RPBE//rev-vdW-DF2 run on MoI4* + Si* → MoI3* + SiI* step on Si-terminated Mo3Si(110) bearing a Si precoverage of 8.9 atoms per nm², 1.35 nm² of surface per periodic cell (remark: the clean surface's value is doubtful) finished: coverage-induced shift of the transition-state energy from its clean-surface value, both relative to the gas phase = 1.58 eV
RPBE//rev-vdW-DF2 run on elementary step RuCl2(CO)3* → RuCl(CO)3* + Cl* on RuSi(110) (CsCl structure, Ru/Si termination) precovered with 4.1 I nm⁻², 0.97 nm² of surface per periodic cell (remark: it binds differently on the clean surface) finished: coverage-induced shift of the transition-state energy from its clean-surface value, both relative to the gas phase = 1.68 eV
RPBE//rev-vdW-DF2 run on elementary step MoF5* → MoF4* + F* on Si-terminated MoSi2(112) (tetragonal phase) at an initial F* coverage of 14.5 nm⁻², 1.24 nm² of surface per periodic cell (remark: the layer has a lower arrangement that the search missed; the surface itself rearranges; counts from the reactant's rearranged layer; the top may be too high, as its layer is in a higher form than the reactant's; may include a further rebuilding of the surface; it binds differently on the clean surface) finished: coverage-induced shift of the transition-state energy from its clean-surface value, both relative to the gas phase = 4.76 eV
RPBE//rev-vdW-DF2 run on reaction Ir(CH2CHCHCH2)(Cp)* → Ir(CH2CHCCH2)(Cp)* + H* on Ir(111) precovered with 5.6 NH per nm², 1.61 nm² of surface per periodic cell (remark: the layer has a lower arrangement that the search missed; counts from the reactant's rearranged layer; the top may be too high, as its layer is in a higher form than the reactant's; the search may have missed a lower arrangement of the layer; it binds differently on the clean surface) finished: coverage-induced shift of the transition-state energy from its clean-surface value, both relative to the gas phase = 1.05 eV
rev-vdW-DF2 run on dissociation of adsorbed O2 into 2 adsorbed O on Ru(10-15) precovered with 1.2 2,3-dimethylbutadiene per nm², 1.69 nm² cell, dmbd: 2,3-dimethylbutadiene (remark: this method missed its lab check on clean surfaces' barriers; the clean surface's value is doubtful; the clean surface's cell may differ in width) finished: coverage-induced shift of the transition-state energy from its clean-surface value, both relative to the gas phase = -0.07 eV
RPBE//rev-vdW-DF2 run on dissociation of adsorbed SiH3CH3 into SiH2CH3* and H* on Si-terminated WSi2(112) (tetragonal phase) bearing 4.0 N(CH3)2 per nm², 1.24 nm² of surface per periodic cell (remark: it binds differently on the clean surface) finished: coverage-induced shift of the transition-state energy from its clean-surface value, both relative to the gas phase = 1.22 eV
optB88-vdW//rev-vdW-DF2 run on surface reaction IrCl(CO)3* → Ir(CO)3* + Cl* over IrSi(011), Si-terminated, axes b < a < c, with a preadsorbed I density of 7.6 per nm², 1.57 nm² of surface per periodic cell (remark: the same calculation in rev-vdW-DF2 missed its lab check on clean surfaces' barriers; the saddle has no imaginary mode on a rigid slab; the layer rearranges into a higher form than its reference, and a lower one may exist; it binds differently on the clean surface) finished: coverage-induced shift of the transition-state energy from its clean-surface value, both relative to the gas phase = 4.31 eV
RPBE//rev-vdW-DF2 run on the reaction Ni(dmap)2* → Ni(CH3N(CH3)CHCH(CH3)O)(dmap)* + H* on Ni/Si-terminated NiSi(111) precovered with 2.6 N(CH3)2 per nm², 1.54 nm² cell, dmap: 1-dimethylamino-2-propoxide (remark: the layer rearranges into a higher form than its reference, and a lower one may exist; the clean surface was searched harder than the layer) finished: coverage-induced shift of the transition-state energy from its clean-surface value, both relative to the gas phase = 3.09 eV
rev-vdW-DF2 run on reaction Cu(hfac)(cod)* → Cu(hfac)* + cod* on Al-terminated θ-CuAl2(001) precovered with 1.6 CH3CH(CH2)CH3 per nm², 1.83 nm² cell, cod: 1,5-cyclooctadiene, hfac: hexafluoroacetylacetonate (remark: this method missed its lab check on clean surfaces' barriers; the layer has a lower arrangement that the search missed; the saddle has no imaginary mode on a rigid slab; the surface itself rearranges; the layer rearranges into a lower form than its reference; the clean surface's value is doubtful; further bonds break past the saddle) finished: coverage-induced shift of the transition-state energy from its clean-surface value, both relative to the gas phase = 0.02 eV
r²SCAN+rVV10//rev-vdW-DF2 run on reaction Rh(EtCp)(cod)* + O* → Rh(cyclo[C(CHCH3)CHCHCHCH])(cod)* + OH* on Rh(111) precovered with 7.6 O per nm², 1.57 nm² cell, cod: 1,5-cyclooctadiene (remark: the same calculation in rev-vdW-DF2 missed its lab check on clean surfaces' barriers; the layer has a lower arrangement that the search missed; the search may have missed a lower arrangement of the layer; the slab's lower magnetic state isn't used; it binds differently on the clean surface; the clean surface's cell may differ in width) finished: coverage-induced shift of the transition-state energy from its clean-surface value, both relative to the gas phase = 0.97 eV
RPBE//rev-vdW-DF2 run on elementary step CH3CH2I* → CH3CHI* + H* on CH2CHCH2-covered Mo(110) with 2.7 preadsorbed CH2CHCH2 per nm², 1.12 nm² of surface per periodic cell (remark: the barrier may be too high, as the path starts above the reactants' lowest state; the clean surface's value is doubtful; a reactant or product has no intact minimum; further bonds break past the saddle) finished: coverage-induced shift of the transition-state energy from its clean-surface value, both relative to the gas phase = 0.98 eV
rev-vdW-DF2 run on the reaction Ru(Me-amd)2(CO)2* → Ru(CH3NC(CH3)NCH2)(Me-amd)(CO)2* + H* on Al-terminated RuAl(100) precovered with 22.3 Ru per nm², 1.61 nm² cell, Me-amd: N,N'-dimethylacetamidinate (remark: this method missed its lab check on clean surfaces' barriers; the search may have missed a lower arrangement of the layer; it binds differently on the clean surface) finished: coverage-induced shift of the transition-state energy from its clean-surface value, both relative to the gas phase = -5.57 eV
RPBE//rev-vdW-DF2 run on dissociation of adsorbed Ir(CH2CHCH) into adsorbed Ir and adsorbed CH2CHCH on Al/Ir-terminated IrAl(110) precovered with 5.9 Al(CH3)/nm², 1.02 nm² of surface per periodic cell (remark: the clean surface was searched harder than the layer; the saddle is mainly another motion than the bond's breaking) finished: coverage-induced shift of the transition-state energy from its clean-surface value, both relative to the gas phase = 0.66 eV
r²SCAN+rVV10//rev-vdW-DF2 run on reaction AlH3(N(CH3)3)* → AlH2(N(CH3)3)* + H* on Al-terminated Al3Ta(110) precovered with 5.7 I per nm², 1.4 nm² of surface per periodic cell (remark: the same calculation in rev-vdW-DF2 missed its lab check on clean surfaces' barriers; the layer rearranges into a higher form than its reference, and a lower one may exist; it binds differently on the clean surface; the clean surface's value is doubtful) finished: coverage-induced shift of the transition-state energy from its clean-surface value, both relative to the gas phase = 0.34 eV
optB88-vdW//rev-vdW-DF2 run on Co(CO)4* ⟶ Co(CO)3* + CO* on Co/Si-terminated CoSi(100) with an H areal density of 12.8 atoms per nm², 1.17 nm² of surface per periodic cell (remark: the same calculation in rev-vdW-DF2 missed its lab check on clean surfaces' barriers; the clean surface's value is doubtful; further bonds break past the saddle) finished: coverage-induced shift of the transition-state energy from its clean-surface value, both relative to the gas phase = 1.73 eV
RPBE//rev-vdW-DF2 run on the reaction Si3H8* + Br* → SiH3SiH2SiH2* + HBr* on Si-terminated NbSi2(10-12) precovered with 6.5 Br per nm², 1.53 nm² cell (remark: the surface itself rearranges; the layer rearranges into a higher form than its reference, and a lower one may exist; only an estimate, as no saddle converged; it binds differently on the clean surface; the clean surface's value is doubtful) finished: coverage-induced shift of the transition-state energy from its clean-surface value, both relative to the gas phase = 2.71 eV
RPBE//rev-vdW-DF2 run on reaction Ti(CH3)2Cp2* → Ti(CH2)(CH3)Cp2* + H* on Si-terminated C54-TiSi2(111) precovered with 2.8 (Cp) per nm², 1.82 nm² of surface per periodic cell (remark: the layer rearranges into a higher form than its reference, and a lower one may exist) finished: coverage-induced shift of the transition-state energy from its clean-surface value, both relative to the gas phase = 1.31 eV
optB88-vdW//rev-vdW-DF2 run on reaction SiH3Cl* → SiH2Cl* + H* on Si-terminated PtSi(011) (axes b < a < c) precovered with 15.8 Si per nm², 1.58 nm² of surface per periodic cell (remark: the same calculation in rev-vdW-DF2 missed its lab check on clean surfaces' barriers; the search may have missed a lower arrangement of the layer; the clean surface was searched harder than the layer) finished: coverage-induced shift of the transition-state energy from its clean-surface value, both relative to the gas phase = 0.15 eV
r²SCAN+rVV10//rev-vdW-DF2 run on reaction Ni(CH2CHCH2)(Cp)* → Ni(CH2CCH2)(Cp)* + H* on Ni-terminated δ-Ni2Si(100) (axes b < a < c) precovered with 5.7 CH3 per nm², 1.05 nm² of surface per periodic cell (remark: the same calculation in rev-vdW-DF2 missed its lab check on clean surfaces' barriers; the layer rearranges into a higher form than its reference, and a lower one may exist; it binds differently on the clean surface) finished: coverage-induced shift of the transition-state energy from its clean-surface value, both relative to the gas phase = 2.08 eV
rev-vdW-DF2 run on reaction Ti(CH3)Cl3* → TiCl3* + CH3* on Al-terminated γ-TiAl(110) precovered with 3.7 CH3CH(CH2)CH3 per nm², 1.37 nm² of surface per periodic cell (remark: this method missed its lab check on clean surfaces' barriers; the saddle has no imaginary mode on a rigid slab; the layer rearranges into a higher form than its reference, and a lower one may exist; may include a further rebuilding of the surface) finished: coverage-induced shift of the transition-state energy from its clean-surface value, both relative to the gas phase = 1.90 eV
optB88-vdW//rev-vdW-DF2 run on the reaction H2* + F* → HF* + H* on Al/Rh-terminated RhAl(110) precovered with 9.9 F per nm², 1.01 nm² cell (remark: the same calculation in rev-vdW-DF2 missed its lab check on clean surfaces' barriers; the layer has a lower arrangement that the search missed; the barrier may be too high, as the path starts above the reactants' lowest state; the surface itself rearranges; the search may have missed a lower arrangement of the layer; may include a further rebuilding of the surface; only an estimate, as no saddle converged; the clean surface's value is doubtful; it binds differently on the clean surface) finished: coverage-induced shift of the transition-state energy from its clean-surface value, both relative to the gas phase = 0.21 eV
r²SCAN+rVV10//rev-vdW-DF2 run on H2* → 2 H* on the (111) facet of Al3Sc, Al/Sc-terminated and precovered with 8.6 CH3 per nm², 1.16 nm² of surface per periodic cell (remark: the same calculation in rev-vdW-DF2 missed its lab check on clean surfaces' barriers; it binds differently on the clean surface) finished: coverage-induced shift of the transition-state energy from its clean-surface value, both relative to the gas phase = 0.38 eV